MgRuNiAl in F-43m by SevenNet-l3i5 (machine-learned potential) => longitudinal wave speed c_L in a polycrystal 5.634 km/s, transverse sound velocity v_t of the polycrystalline aggregate 2.568 km/s, Debye temperature from elastic constants 361.4 K
Y6GaAs2 in P-62m by r2SCAN meta-GGA => a 7.913 Å, lattice constant c 4.260 Å, ρ 5.414 g cm⁻³, mean nearest-neighbour (NN) spacing 3.027 Å, minimum nearest-neighbour distance 2.952 Å
La3Co2Ni4 in C2/m, Ba_{La} (site 2 of 2), 1 out of 9 by r2SCAN meta-GGA => density of states N(E) averaged over approximately E_F ± 0.4 eV 0.809 states/eV per atom
Al2S2Se in I4_1md, neutral V_{S}, cell size N_atoms = 40 by HSE06 hybrid DFT => theoretical widest DOS gap near the Fermi level E_F 2.880 eV, theoretical ε(lowest unoccupied) − ε(highest occupied) 2.880 eV
Cs2NaScH6, (110)-oriented film, approximately 9 Å thick, with I on the outermost H sites by DFT (PBEsol) => density of states N(E) averaged over approximately E_F ± 0.2 eV 0.439 states/eV per atom
Fe2MnSnN in P4/mmm, Ga_{Sn}, with 12.5% gallium by DFT (PBEsol) (remark: doubtful: the cells may be in different spin or electronic states, so their differences needn't come from the stated change) => density of states N(E) averaged over approximately E_F ± 0.4 eV 0.976 states/eV per atom, spin polarisation in the vicinity of the Fermi level -23.19 %
Pd3PtO2Cl4 in C2/m by MACE-MPA-0 (machine-learned potential) => transverse sound velocity v_t of the polycrystalline aggregate 1.420 km/s, Debye temperature from elastic constants 168.8 K
Ga4Al3P7 in Imm2, neutral P-on-Al antisite (site 1 of 2), 28-atom cell, from the pure elements by DFT (PBEsol) => energy of formation 2.97 eV
IrRhCo2 in I-4m2, (100) face, 7.2 Å slab by HSE06 hybrid DFT => work function φ 4.48 eV
Sr2UCu2S5 in C2/m, (010) face, 3.9 Å slab by HSE06 hybrid DFT => ionization potential (IP) 4.91 eV
Sr3NBi in P6_3/mmc, (11-20) face, 10.9 Å slab by HISS+SOC => EA 2.47 eV
MgTa2S4 in Imm2, neutral V_{S} (4-fold site), cell size N_atoms = 35 by r2SCAN meta-GGA => mean outward displacement of first-shell atoms from the defect site -0.029 Å, largest displacement of a host atom 0.083 Å
Ca3PdIn3Ge2 in P31m, As substituting for Ge, 1 in 6 by r2SCAN meta-GGA (remark: doubtful: the k-mesh, or the interpolation on it, may be too coarse) => density of states N(E) averaged over approximately E_F ± 0.4 eV 0.254 states/eV per atom
Ta2Co in I4/mcm by HSE06 hybrid DFT => density of states N(E) averaged over approximately E_F ± 0.4 eV 0.657 states/eV per atom
ScZr4N4 in I4/m by DFT (PBEsol) => elastic tensor component C33 463.9 GPa, elastic tensor component C44 117.2 GPa, Hill-averaged Poisson ratio 0.239, longitudinal wave speed c_L in a polycrystal 7.651 km/s, transverse sound velocity v_t of the polycrystalline aggregate 4.479 km/s, Debye temperature from elastic constants 627.3 K
Ti2Si3 in P6_3/mmc, W_{Ti}, 1 out of 16 by DFT (PBEsol) => density of states N(E) averaged over approximately E_F ± 0.4 eV 0.571 states/eV per atom
Hf2ZrTi5N8 in R3m, C_{N} (site 2 of 8), with 12.5% carbon by vdW-DF2 => density of states N(E) averaged over approximately E_F ± 0.4 eV 0.386 states/eV per atom
BaBi4O6Br2 in I4/mmm, Cl_{O} (next to 2 Bi), 1 out of 12 by r2SCAN+D3(BJ) => lattice constant c 32.03 Å, average distance from the dopant site to its 2 nearest neighbors 2.590 Å, lattice volume change on a per-atom basis 3.687 %
GeSiO4 in P222_1, neutral V_{O} (next to 2 Si), cell size N_atoms = 24 by DD-r2SCANH => theoretical widest DOS gap near the Fermi level E_F 8.062 eV, theoretical ε(lowest unoccupied) − ε(highest occupied) 8.062 eV
Zn2Hg2TeSe3 in Cm by TM => theoretical band gap E_g 0.00 eV
Zr4RhCo in I422, Hf substituting for Zr, 1 in 16 by MS-B86bl (remark: doubtful: it includes the strain energy of another functional's geometry) => substitution energy E_sub -0.04 eV
Al2PSb in Fdd2 by rSCAN => hole eff. mass (directional harmonic avg.) 0.332 m₀
ZrI2, S_{I} (site 1 of 2) in a sheet, 1 out of 24 by HSE06 hybrid DFT => a 3.745 Å, b 6.869 Å, height difference Δz between the highest and lowest atoms 4.420 Å, average distance from the dopant site to its 3 nearest neighbors 2.523 Å, relative change in area per atom 0.138 %
Tl4ZrTe4 in C2/m, (110) face, 16.2 Å slab by r2SCAN meta-GGA => surface energy 0.29 J/m^2